Simulation summary

Task: estimate the HSE06 result for SrPb2I2Br4 (Pm) (remark: doubtful: it includes the strain energy of another functional's geometry).
Answer: mixing energy relative to SrPb2Br6 and SrPb2I6 in the R-3m structure 12.52 meV/atom

Task: estimate the vdW-DF2 result for Sr2Pb4I11Br (Pm) (remark: doubtful: it includes the strain energy of another functional's geometry).
Answer: mixing energy relative to SrPb2Br6 and SrPb2I6 in the R-3m structure -6.388 meV/atom